Calculated properties

r2SCAN gives Zn2Pt9Mn in P4/mmm a shear modulus of 80.2 GPa, a Young's modulus of 216 GPa, a Poisson ratio of 0.35, a density of 18.1 g/cm³, a hydrostatic bulk modulus of 232 GPa and a universal anisotropy index of 0.44.
r2SCAN+rVV10 predicts that BeN2H6F2 in P21/c has a shear modulus of 10.3 GPa, a Young's modulus of 27.2 GPa, a Poisson ratio of 0.33, a density of 1.66 g/cm³, a hydrostatic bulk modulus of 24.2 GPa and a universal anisotropy index of 4.1.